First-principles data

Crystal; Space group; Case; Method; Remark; Incompressibility [GPa]
Ni₃CuAl₂; P3m1, No. 156; -; DFT (r2SCAN); -; 164
RhIn₂; Pnma, No. 62; -; PET-OMat-S (machine-learned potential); doubtful: it relaxed to a cell whose proportions differ from the given one's by over 8%; 83
Mg₃GeO; Pm-3m, No. 221; -; MACE-MPA-0 (machine-learned potential); -; 79
InAlPSb; P-4m2, No. 115; on the lattice of GaAlPSb; PET-OMAD-S (machine-learned potential); -; 92
Hf₃Rh; Cmcm, No. 63; -; DFT (PBEsol); -; 136
Ti₄Ge₃O; Cmmm, No. 65; -; MACE-MPA-0 (machine-learned potential); doubtful: it relaxed to a cell whose proportions differ from the given one's by over 8%; 109
CdGa₂; I4/mmm, No. 139; -; DFT (PBEsol); -; 58
La₂Rh₄GaAl₃; P-4m2, No. 115; -; PET-OMat-S (machine-learned potential); -; 109
Sc2In2Al3As7; Cm; -; PET-OMat-S (machine-learned potential); -; 70
PtCoAl; P6₃/mmc, No. 194; -; EAM (force field); -; 148
Mg₄S₂I₃Br; Cm, No. 8; on the lattice of Mg4Se2I3Br; rVV10; -; 19
V₅MoFe₄; P4/mmm, No. 123; -; DFT (PBEsol); -; 234
C₃₀H₁₂S₄; P-1, No. 2; -; r2SCAN+D3(BJ); -; 8
Fe₄Ni₃Mn; Pmmm, No. 47; -; DFT (PBEsol); doubtful; 200
La2Pt2Ag; Cmmm; -; MACE-MPA-0 (machine-learned potential); -; 68
Sc₃Ru₂Ga; P4/mmm, No. 123; -; MACE-MPA-0 (machine-learned potential); -; 109